Calculated properties

| Compound | Symmetry | Case | Method | Remark | Result | experiment |
|---|---|---|---|---|---|---|
| (0001) Ga₂Li₃ surface | R3̄m | 13.8 Å thick film | r²SCAN+D3(BJ) | - | surface energy γ 2.21 J m⁻² | - |
| (001) Nb₂Ta surface | Fmmm | 7.0 Å thick film | PBE | - | E_vac − E_F 4.60 eV | - |
| (101̄0) wurtzite BN surface | - | 4.4 Å thick film | WC | - | ionization energy 5.79 eV | - |
| ScTaO4 | Pc | - | r2SCAN | doubtful: it includes the strain energy of another functional's geometry | E_f -3.45 eV/atom | - |
| MgZnO2 | R-3m | Cl substituting for O, under -3% of biaxial strain in the (0001) plane ({111} on the underlying cubic axes), 1 in 14 | PBEsol | - | calculated widest band gap in the vicinity of the Fermi level 2.433 eV; calculated energy gap between occupied and unoccupied states 0.000 eV | Mg0.5Zn0.5O (alloy): band gap 4.5 eV (film) |
| NbWMo2Se8 | P-6m2 | neutral W-on-Se antisite (site 4 of 4), 36-atom cell | r²SCAN+rVV10 | - | average nearest-neighbor outward relaxation at the defect site -0.209 angstrom; largest host-atom relaxation distance 0.217 angstrom | - |
| alpha-cristobalite-like CO2 | P41212 | (001) surface, 4.2 Å film | PBEsol | - | mean nearest-neighbor separation 1.288 angstrom; separation of the film's two opposite outermost atomic planes 4.419 angstrom; minimum interatomic distance 1.186 angstrom | - |
| orthorhombic tridymite (O₂Si) | C222₁ | (110) surface plane, 4.4 Å thick film | SevenNet-0 (machine-learned potential) | - | surface energy γ 0.54 J m⁻² | O2Si (phase not stated): mean surface energy 0.2577 J/m² (powder, filler surface in air, sum of dispersion and polar components, gravimetric wetting measurement) |
| (101̄0) wurtzite AlN surface | P6₃mc | 13.5 Å thick film | PBE | - | EA 2.89 eV | AlN (P63mc): electron affinity 1.9 eV |
| Bi4Se4I3Br | Pm | - | rev-vdW-DF2 | - | effective mass of electrons 0.30 m_0 | - |
| 3R-CuLaO₂ | - | Cuᵢ× defect, biaxially strained by -1.5% in the (0001) plane (ordered-cell indices), supercell of 28 atoms | PBEsol+U | - | net spin magnetic moment per cell 1 Bohr magnetons; largest single-site spin moment (m_max) 0.161 Bohr magnetons | - |
| Cd₂SSe | P4/mmm | - | MACE-MPA-0 (machine-learned potential) | - | bulk modulus 64 GPa | - |
| Ce2Ni5Cu5 | Amm2 | - | SevenNet-0 (machine-learned potential) | - | E_f -0.26 eV/atom | - |
| RbLiCu2Te2 | P-3m1 | neutral Te-on-Cu antisite, 24-atom cell, from the pure elements | PET-OMat-S+D3(BJ) (machine-learned potential) | - | energy of formation 1.48 eV | - |
| CdS | - | (112̄0) thin film, thickness t ≈ 8 Å | r2SCAN | - | EA 4.13 eV | - |
| O₄SiSn | C2 | - | SevenNet-l3i5+D3(BJ) (machine-learned potential) | - | bulk modulus 19 GPa | - |